DFT results

Crystal	Case	Theory	Remark	Result
α-cristobalite SiO2(101) with 4.9 single silanols per nm²	band of the O-H stretch of weakly hydrogen-bonded OH bonded to Si (the lower in wavenumber of 2 such; one mode per cell) at the reacting site after the step Hf-O-H* + ZrCl4 → Hf-O-ZrCl3* + HCl (earlier: HfCl4 binds at O-H and loses Cl as HCl, then H2O replaces the grafted group's Cl with OH, releasing HCl (three times)), 1.6 nm² cell	DFT-PBEsol	not checked against measurements; the product may have lower forms	infrared intensity (per cell, field normal to the surface) 340 km/mol
Si(100)-(2×1), with one OH and one H on each dimer, and every OH on the same side of the row	band of the rock of CH3 bonded to N (mixed with the rock of CH3 bonded to C; the higher in wavenumber of 2 such; 3 modes per cell) at the reacting site after the step O-H* + Hf(NEtMe)4 → O-Hf(NEtMe)3* + HNEtMe, 1.2 nm² cell	r2SCAN+rVV10	not checked against measurements; this method's intensities are noisy on Si and Ge, and weak ones by twofold or more; the product may have lower forms	infrared intensity (per cell, field normal to the surface) 20 km/mol
β-Si3N4(0001) with no adsorbed species	band of the N-C stretch of CH2 bonded to C and N (mixed with the rock of CH3 bonded to N; rock of CH3 bonded to C; the 2nd highest in wavenumber of 3 such; 2 modes per cell) at the reacting site after the step Hf(NEtMe)4 → Hf(NEtMe)3* + NEtMe*, 1.5 nm² cell	r2SCAN+rVV10	not checked against measurements; the product may have lower forms	infrared intensity (per cell, field normal to the surface) 53 km/mol
hydroxylated monoclinic HfO2(-111), with 2.3 terminal OH and 2.3 bridging OH per nm²	band of the O-H stretch of weakly hydrogen-bonded OH bonded to Hf (one mode per cell) at the reacting site before the step (O)2HfCl2* + H2O → (O)2HfCl(OH)* + HCl (earlier: HfCl4 binds at O-H and loses Cl as HCl, then the grafted group loses Cl as HCl to another O-H), 1.3 nm² cell	DFT-PBEsol	not checked against measurements; rough, from few k-points	infrared intensity (per cell, summed over both in-plane directions) 310 km/mol
Ge(100)-(2×1), with one OH and one H on each dimer, and every OH on the same side of the row	band of the O-H stretch of hydrogen-bonded OH bonded to Ge (one mode per cell) at the reacting site after the step O-H* + Hf(NEtMe)4 → O-Hf(NEtMe)3* + HNEtMe, 1.3 nm² cell	rev-vdW-DF2	not checked against measurements; the product may have lower forms	infrared intensity (per cell, field normal to the surface) 300 km/mol
bare AlN(10-10)	band of the symmetric N-C stretch of CH3 bonded to N (mixed with the rock of CH3 bonded to N; one mode per cell) at the reacting site after the step SiMe3(NMe2) → SiMe3* + NMe2*, 0.9 nm² cell	rev-vdW-DF2	not checked against measurements; the product may have lower forms	infrared intensity (per cell, field normal to the surface) 14 km/mol